Compound; Symmetry; Method; Shear elastic modulus [GPa]; Elastic modulus (E) [GPa]
Zr2CN; P6_3/mmc; DFT (r2SCAN); 123; 314
Co2Th3N5; Immm; r2SCAN+rVV10; 108; 277
Zn3Ge7P6; I-43m; DFT (r2SCAN); 55; 134
CrSiTeO8; P-1; r2SCAN+rVV10; 23; 55
NiTi13Sn2O32; Immm; r2SCAN+U; 111; 285
Ba7Hf4O13(O2)2; C2/c; r2SCAN+rVV10; 75; 189
Ta2ReFeAl2; Cmcm; DFT (r2SCAN); 112; 284
Ca2Ge7O16; P-4b2; DFT (r2SCAN); 35; 97
Li2ZnGaAlS5; C2; r2SCAN+rVV10; 26; 68
MgNiO2; R-3m; r2SCAN+U; 121; 300
CuZn2Al3O8; R-3m; DFT (r2SCAN); 100; 258
praseodymium orthotantalate; P2_1/c; DFT (r2SCAN); 48; 130
Mg2GaPN4; Pmn21; r2SCAN+rVV10; 89; 229
Ba2GeSi; Amm2; r2SCAN+rVV10; 20; 51
Pd5Sn; Cmmm; DFT (r2SCAN); 49; 134
ordered Hf0.5Zr0.5O2; P2_1/c; DFT (r2SCAN); 101; 262
ScNi3; P6_3/mmc; DFT (r2SCAN); 57; 153
CsPb10ScHfO24; Cm; r2SCAN+rVV10; 22; 61
KMg6AlGe3O13(OH)F; P1; DFT (r2SCAN); 33; 83
silicon monoselenide; Cmcm; r2SCAN+rVV10; 20; 51
Sr2ScV2O9; P21/m; DFT (r2SCAN); 36; 92
Hf3VC4; C2/m; DFT (r2SCAN); 196; 468
MgInBO4; Pnma; DFT (r2SCAN); 96; 244
RbNaSm2O4; P6_3/mmc; DFT (r2SCAN); 46; 117